First-principles data

When a Br4 I2 K2 Ti1(001) slab (C2/m, no. 12) (12.5 Å film) is calculated with PBEsol, the ionization potential is 5.96 eV.
When bromine incorporated on the iodine sublattice in a sheet of TlCaTeI (1 in every 9 substituted) is calculated with HSE06 (remark: doubtful), the ionization potential is 6.44 eV.
When a (11-20)-oriented surface of SrLiP (P-6m2) (6.4 Å thick film) is calculated with r2SCAN, the ionization potential is 3.27 eV.
We ran r2SCAN+SOC on a (100)-oriented surface of Zn<sub>3</sub>Se<sub>2</sub>Te (I-4m2) (6.1 Å thick film) and found that its ionization potential is 5.54 eV.